With r²SCAN on HSE06 geometries, we obtain for the Zn-Zn pair (ZnGa–ZnGa) in ZnGaInO₄ (space group P2/m, monoclinic) (Ga and Zn ordered in rows, charge 0, spin 1, about C2h symmetry, nucleus: Zn with 4 O at 1.93 to 2.01 Å, part of the defect, 2.01 Å from the atom with the most spin, mean of 2 alike) (remark: the sign means little, as η is near 1) a quadrupole coupling eQVzz/h of ⁶⁷Zn of 13.7 MHz.

With r²SCAN on HSE06 geometries, we obtain for N on O's site next to a vacancy of O in wurtzite ZnO (space group P63mc) (charge 0, spin 1/2, about Cs symmetry, nucleus: Zn with 3 O at 1.93 to 1.98 Å, 3.37 Å from the atom with the most spin) (remark: this charge is never the stable one) a quadrupole coupling eQVzz/h of ⁶⁷Zn of 40.0 MHz and a net spin on the atom (in its Voronoi cell) of 0.121 electrons.

Calculations on a Zn-for-Si substitution (ZnSi) in Si₂N₂O (space group Cmc2₁, orthorhombic) (charge +1, spin 3/2, about C1 symmetry, nucleus: Zn with 1 O at 1.81 Å and 3 N at 1.92 to 1.97 Å, part of the defect, 1.97 Å from the atom with the most spin) with r²SCAN on HSE06 geometries (remark: not fully relaxed) yield a quadrupole coupling eQVzz/h of ⁶⁷Zn of -17.1 MHz and a net spin on the atom (in its Voronoi cell) of 0.069 electrons.

Calculations on the Zn-In pair (ZnSi–InSi) in diamond cubic Si (charge 0, spin 1/2, about Cs symmetry, nucleus: Zn with 3 Si at 2.32 to 2.38 Å and 1 In at 2.89 Å, part of the defect, 2.38 Å from the atom with the most spin) with DD-PBE0 on HSE06 geometries (remark: the cell is far too small for this state) yield a quadrupole coupling eQVzz/h of ⁶⁷Zn of 58.3 MHz and a net spin on the atom (in its Voronoi cell) of 0.066 electrons.

With DD-PBE0 on HSE06 geometries, we obtain for a Zn-for-In substitution (ZnIn) in cubic In₂O₃ (charge +1, spin 1, on the In site with 6 O at a mean 2.19 Å, about C2 symmetry, nucleus: Zn with 4 O at 1.97 to 2.11 Å, part of the defect, 2.6 Å from the atom with the most spin) (remark: a lower, rearranged state exists) a quadrupole coupling eQVzz/h of ⁶⁷Zn of -9.35 MHz and a net spin on the atom (in its Voronoi cell) of 0.006 electrons.